Computed values

Formula & System & Theory & Remark & Average relative lattice constant change expected on relaxing the supercell [%] & c-axis lattice strain upon cell relaxation [%] & Relative change in lattice parameter perpendicular to c at zero stress [%] & Relative change in lattice parameter per unit dopant concentration [Å^3] & Theoretical band gap change due to dopant-induced lattice strain alone [eV] \\
\hline
wurtzite CdSe (P63mc) with Ga on 6.25% of the Cd sites (1.1×10²¹ cm⁻³) & periodic array of neutral dopants, at the undoped r2SCAN+rVV10 lattice & r2SCAN meta-GGA & not checked against measurements & -0.081 & -0.189 & -0.028 & -0.74 & 0.009 \\